Simulation summary

beta-ditantalum nitride, Cr substitutional on Ta, substitution level 1/18 | r2SCAN | substitutional energy: 1.39 eV